Computed values

When the As–I pair (neutral atoms, isolated) (Φ = V/VC, with VC the bare-nucleus Coulomb repulsion, lowest electronic state found) is calculated with scalar-relativistic r2SCAN (remark: not checked against measurements), the screening function (0.7 Å apart) is 0.0238, the screening function (0.8 Å apart) is 0.0165, the screening function (0.9 Å apart) is 0.0115, the screening function (1 Å apart) is 0.00808, the screening function (1.1 Å apart) is 0.00582 and the screening function (1.2 Å apart) is 0.00425.
We ran scalar-relativistic r2SCAN on the As–Sn pair (neutral atoms, isolated) (Φ = V/VC, with VC the bare-nucleus Coulomb repulsion, lowest electronic state found) (remark: not checked against measurements) and found that its screening function (0.3 Å apart) is 0.126, its screening function (0.35 Å apart) is 0.0988, its screening function (0.4 Å apart) is 0.0799, its screening function (0.45 Å apart) is 0.0635, its screening function (0.5 Å apart) is 0.0505 and its screening function (0.6 Å apart) is 0.0337.
We ran scalar-relativistic r2SCAN on an isolated pair of neutral C and Mo atoms (lowest electronic state found, the interaction energy over the bare nuclei's repulsion) (remark: not checked against measurements) and found that its screening function (0.9 Å apart) is 0.0145, its screening function (1 Å apart) is 0.00864, its screening function (1.1 Å apart) is 0.00470, its screening function (1.2 Å apart) is 0.00207, its screening function (1.3 Å apart) is 0.000308 and its screening function (1.4 Å apart) is -0.000850.
We ran scalar-relativistic r2SCAN on the V–Pb pair (neutral atoms, isolated) (Φ = V/VC, with VC the bare-nucleus Coulomb repulsion, lowest electronic state found) (remark: not checked against measurements) and found that its screening function (0.3 Å apart) is 0.116, its screening function (0.35 Å apart) is 0.0901, its screening function (0.4 Å apart) is 0.0704, its screening function (0.45 Å apart) is 0.0560, its screening function (0.5 Å apart) is 0.0453 and its screening function (0.6 Å apart) is 0.0301.
We ran scalar-relativistic r2SCAN on the Zr–Bi pair (neutral atoms, isolated) (Φ = V/VC, with VC the bare-nucleus Coulomb repulsion, lowest electronic state found) (remark: not checked against measurements) and found that its screening function (0.35 Å apart) is 0.0814, its screening function (0.4 Å apart) is 0.0641, its screening function (0.45 Å apart) is 0.0505, its screening function (0.5 Å apart) is 0.0403, its screening function (0.6 Å apart) is 0.0268 and its screening function (0.7 Å apart) is 0.0184.
When the Fe–Rb pair (neutral atoms, isolated) (Φ = V/VC, with VC the bare-nucleus Coulomb repulsion, lowest electronic state found) is calculated with scalar-relativistic r2SCAN (remark: not checked against measurements), the screening function (0.6 Å apart) is 0.0383, the screening function (0.7 Å apart) is 0.0263, the screening function (0.8 Å apart) is 0.0175, the screening function (0.9 Å apart) is 0.0116, the screening function (1 Å apart) is 0.00800 and the screening function (1.1 Å apart) is 0.00554.
When the Se–Br pair (neutral atoms, isolated) (Φ = V/VC, with VC the bare-nucleus Coulomb repulsion, lowest electronic state found) is calculated with scalar-relativistic r2SCAN (remark: not checked against measurements), the screening function (2.2 Å apart) is -0.000331.
We ran scalar-relativistic r2SCAN on an isolated pair of neutral V and Sb atoms (lowest electronic state found, the interaction energy over the bare nuclei's repulsion) (remark: not checked against measurements; r2SCAN's free V atom has a configuration that isn't the lowest in CCSD(T)) and found that its screening function (1 Å apart) is 0.00985, its screening function (1.1 Å apart) is 0.00725, its screening function (1.2 Å apart) is 0.00519, its screening function (1.3 Å apart) is 0.00368, its screening function (1.4 Å apart) is 0.00258 and its screening function (1.5 Å apart) is 0.00178.
We ran scalar-relativistic r2SCAN on the Ti–Rh pair (neutral atoms, isolated) (Φ = V/VC, with VC the bare-nucleus Coulomb repulsion, lowest electronic state found) (remark: not checked against measurements; r2SCAN's free Ti atom has a configuration that isn't the lowest in CCSD(T)) and found that its screening function (0.9 Å apart) is 0.0109, its screening function (1 Å apart) is 0.00712, its screening function (1.1 Å apart) is 0.00458, its screening function (1.2 Å apart) is 0.00283, its screening function (1.3 Å apart) is 0.00161 and its screening function (1.4 Å apart) is 0.000768.
When the B–Cu pair (neutral atoms, isolated) (Φ = V/VC, with VC the bare-nucleus Coulomb repulsion, lowest electronic state found) is calculated with scalar-relativistic r2SCAN (remark: not checked against measurements), the screening function (0.8 Å apart) is 0.0201, the screening function (0.9 Å apart) is 0.0133, the screening function (1 Å apart) is 0.00873, the screening function (1.1 Å apart) is 0.00551, the screening function (1.2 Å apart) is 0.00314 and the screening function (1.3 Å apart) is 0.00138.
When the Se–Ta pair (neutral atoms, isolated) (Φ = V/VC, with VC the bare-nucleus Coulomb repulsion, lowest electronic state found) is calculated with scalar-relativistic r2SCAN (remark: not checked against measurements), the screening function (0.35 Å apart) is 0.0835, the screening function (0.4 Å apart) is 0.0648, the screening function (0.45 Å apart) is 0.0513, the screening function (0.5 Å apart) is 0.0410, the screening function (0.6 Å apart) is 0.0258 and the screening function (0.7 Å apart) is 0.0166.
We ran scalar-relativistic r2SCAN on the Fe–Xe pair (neutral atoms, isolated) (Φ = V/VC, with VC the bare-nucleus Coulomb repulsion, lowest electronic state found) (remark: not checked against measurements) and found that its screening function (0.7 Å apart) is 0.0230, its screening function (0.8 Å apart) is 0.0163, its screening function (0.9 Å apart) is 0.0116, its screening function (1 Å apart) is 0.00803, its screening function (1.1 Å apart) is 0.00568 and its screening function (1.2 Å apart) is 0.00415.
When an isolated pair of neutral F and Ba atoms (lowest electronic state found, the interaction energy over the bare nuclei's repulsion) is calculated with scalar-relativistic r2SCAN (remark: not checked against measurements), the screening function (0.2 Å apart) is 0.246, the screening function (0.25 Å apart) is 0.189, the screening function (0.3 Å apart) is 0.151, the screening function (0.35 Å apart) is 0.122, the screening function (0.4 Å apart) is 0.0994 and the screening function (0.45 Å apart) is 0.0807.
When the Ca–Zn pair (neutral atoms, isolated) (Φ = V/VC, with VC the bare-nucleus Coulomb repulsion, lowest electronic state found) is calculated with scalar-relativistic r2SCAN (remark: not checked against measurements), the screening function (0.2 Å apart) is 0.257, the screening function (0.25 Å apart) is 0.196, the screening function (0.3 Å apart) is 0.152, the screening function (0.35 Å apart) is 0.120, the screening function (0.4 Å apart) is 0.0974 and the screening function (0.45 Å apart) is 0.0803.
We ran scalar-relativistic r2SCAN on the Br–Au pair (neutral atoms, isolated) (Φ = V/VC, with VC the bare-nucleus Coulomb repulsion, lowest electronic state found) (remark: not checked against measurements) and found that its screening function (1.4 Å apart) is 0.00119, its screening function (1.5 Å apart) is 0.000761, its screening function (1.6 Å apart) is 0.000459, its screening function (1.8 Å apart) is 9.38e-05, its screening function (2 Å apart) is -7.96e-05 and its screening function (2.2 Å apart) is -0.000152.
When an isolated pair of neutral Tc and Ta atoms (lowest electronic state found, the interaction energy over the bare nuclei's repulsion) is calculated with scalar-relativistic r2SCAN (remark: not checked against measurements; r2SCAN's free Tc atom has a configuration that isn't the lowest in CCSD(T); lacks spin-orbit coupling, which matters here), the screening function (1.1 Å apart) is 0.00300, the screening function (1.2 Å apart) is 0.00189, the screening function (1.3 Å apart) is 0.00114, the screening function (1.4 Å apart) is 0.000628, the screening function (1.5 Å apart) is 0.000284 and the screening function (1.6 Å apart) is 5.86e-05.